[DFT-r2SCAN] orthorhombic CoPS (#31): formation energy = -0.61 eV per atom
[DFT-r2SCAN] cubic Ni20Mg3P6 (#225): mean linear thermal expansion at 300 K in the full quasi-harmonic approximation by r2SCAN = 12.0 10⁻⁶/K, share of the positive part of the expansion at 300 K that modes with a negative Grüneisen parameter cancel, by r2SCAN = 0.0 %
[DFT-r2SCAN] tetragonal KBF4 (#121): bulk modulus = 20 GPa
[rev-vdW-DF2] tsumoite (BiTe): density = 8.00 g/cm³, energy above competing phases = 6 meV/atom, states at Fermi level = 0.03 per eV per atom [experiment: density = 8.16 g/cm³ (tsumoite, measured specific gravity)]